Simulation summary

formula, space group, case, theory, remark, result, experiment
BaTiO₃, #25, "carbon-for-oxygen substitution (site 1 of 3), doped with 8.33% carbon and biaxially strained by +1.5% in the (100) plane", DFT-PBEsol, -, computed maximum gap around the Fermi energy 0.658 eV; computed ε(lowest unoccupied) − ε(highest occupied) 0.658 eV, "BaTiO3 (perovskite): band gap = 3.2 eV (approximate, undoped)"
WSiC2, P3m1, "Ga substituting for Si (site 1 of 2), 1 in 8", DFT-PBEsol, -, a 3.123 Å; cell parameter along the c axis 11.01 Å; average distance from the dopant site to its 4 nearest neighbors 1.997 Å; relative change in volume per atom 1.298 %, -
CoSbS, #198, -, LAK, -, computed VBM–CBM gap 0.95 eV, "CoSbS (pararammelsbergite type, Pbca): band gap = 0.5 eV (thermal gap, from data above 600 K, resistivity vs temperature)"
hexagonal close-packed Pt, -, "(101̄0)-oriented surface, 4.8-Å-thick slab", PET-MAD-S 1.6 (machine-learned potential), -, surface formation energy 1.47 J/m^2, Pt (Fm-3m): mean surface energy = 2.28 J/m² (polycrystal)
Hf₄C₃N, #221, "neutral hafnium vacancy (next to 4 C and 2 N), supercell size: 32 atoms", LAK, -, electronic DOS in a window of about ±0.4 eV centered on the Fermi energy 0.155 states/eV per atom, -
InGaAl₂N₄, #6, "neutral nitrogen vacancy (site 3 of 4), 32-atom cell, μi = μi(pure element)", MS2, doubtful: it includes the strain energy of another functional's geometry, E_form 3.93 eV, -
Al₂AsP, #115, -, PBE+D3(BJ), -, mixing enthalpy with respect to F4̄3m AlAs and F4̄3m AlP 7.346 meV per atom, -
WMoSeTe₃, #156, "antimony-for-selenium substitution, 1/4 substitution", optB88-vdW, doubtful: it includes the strain energy of another functional's geometry, substitution energy E_sub 1.63 eV, -